YAgOSe (R-3m), (11-20) surface, 3.9 Å film / LDA / VBM depth below vacuum 5.4 eV